Calculated properties

compound	case	functional	remark	Gibbs energy of the first transition state relative to the separated reactants (Si-O forms, 25 °C) [kJ/mol]
aqueous reaction in which the HO2⁻ anion oxidizes the silicon–germanium bond of the SiGe model cluster SiF3-GeH3	extra explicit H2O: 3, etchant: 1 mol/L, reaction type: multistep oxidation	r2SCAN-D4/SMD//B3LYP-D4	this method missed its lab check; no saddle was found, so a constrained structure stands in for it	18.4
the aqueous cleavage of the Si-O bond of SiF3-OSO2OH (a cluster model of SiO2 in sulfuric acid) by OH⁻	3 further explicit waters, etchant at 1 mol/L, associative path	LC-ωPBE-D3(BJ)/SMD//B3LYP-D4	this method missed its lab check; no saddle was found, so a constrained structure stands in for it; in ωB97M-V/SMD it lies below a neighboring minimum, so is no barrier from that side	-132.2